Simulation summary

compound & space group & system & expt. & method & remark & result \\
\hline
ZrTi7C4 & Pm & neutral Ti vacancy (site 3 of 5), 36-atom cell, from the pure elements & - & LDA & doubtful: it includes the strain energy of another functional's geometry & ΔEf 4.9 eV \\
trigonal C2 Mo1 Ta2 V1 & P3m1, no. 156 & Mn replacing vanadium, on 1 of 4 sublattice sites & - & N12 & doubtful: the average over energy may be far from the value at the Fermi level itself, and can even change the other way & N(E) within ~0.4 eV of EF 0.480 states/eV per atom \\
Hf5Fe4Pd & P4/mmm & (101) surface, 12.1 Å film & - & r2SCAN+rVV10 & - & work function Φ 4.0 eV \\
tetragonal Ir1 Mo1 V14 & P4/mmm, no. 123 & neutral vanadium vacancy (site 5 of 5), 32-atom supercell, elemental reference states & - & SOGGA & doubtful: it includes the strain energy of another functional's geometry & ΔEf 3.4 eV \\
monoclinic Al2 Ge1 O9 Ti2 & C2/m, no. 12 & neutral O self-interstitial, 56-atom supercell, elemental reference states & - & HSE06 & - & ΔEf 1.7 eV \\
β-trisilicon tetranitride & - & - & Si3N4 (amorphous): band gap = 5.0 eV (298 K) & HSE06 & - & calculated largest Eg near the Fermi energy 5.850 eV; calculated highest occupied to lowest unoccupied eigenvalue gap 5.850 eV \\
monoclinic ordered Cd0.8Zn0.2Te & Cm, no. 8 & - & - & PET-MAD-S 1.6 (machine-learned potential) & - & E_f -0.6 eV/atom \\
SrPd2Si2 & I4/mmm & (100) surface, 4.3 Å film & - & PBEsol & - & work function Φ 3.6 eV \\
rhombohedral Mg1 Pd4 Sn2 & R-3m, no. 166 & - & - & r2SCAN & - & N(E) within ~0.4 eV of EF 0.445 states/eV per atom \\
orthorhombic ordered ZnCl1.5Br0.5 & Pmm2, no. 25 & S replacing Cl (site 3 of 3), on 1 of 12 sublattice sites & - & rVV10 & - & total magnetization of the cell 1 μB; largest on-site spin moment 0.559 μB \\
CaLa2P & R-3m & (11-20) surface, 8.0 Å film & - & r2SCAN+SOC & - & work function Φ 2.7 eV \\
hexagonal Cu3 Sn1 & P63/mmc, no. 194 & Au replacing Sn, 16.7% Au substitution & - & r2SCAN & - & N(E) within ~0.4 eV of EF 0.280 states/eV per atom \\